Computed values

r2SCAN+rVV10 run on orthorhombic SrGeSe2 (Pmc21), 600 K finished: force from third-order IFCs as % of that from second-order IFCs at classical thermal displacements = 29, percentage contribution of four-phonon processes to the scattering of heat-carrying phonons = 13, Wigner coherence term as a percentage of total κL = 16
r2SCAN+rVV10 run on orthorhombic Au2BaSiTe4 (I222), 300 K finished: force from third-order IFCs as % of that from second-order IFCs at classical thermal displacements = 23, percentage contribution of four-phonon processes to the scattering of heat-carrying phonons = 25, Wigner coherence term as a percentage of total κL = 14
r2SCAN+rVV10 run on monoclinic Sr4PBr5 (C2/m), 300 K finished: force from third-order IFCs as % of that from second-order IFCs at classical thermal displacements = 24, percentage contribution of four-phonon processes to the scattering of heat-carrying phonons = 19, Wigner coherence term as a percentage of total κL = 9
r2SCAN+U+rVV10 run on trigonal iron(III) chloride (P312), 300 K finished: force from third-order IFCs as % of that from second-order IFCs at classical thermal displacements = 18, percentage contribution of four-phonon processes to the scattering of heat-carrying phonons = 8, Wigner coherence term as a percentage of total κL = 8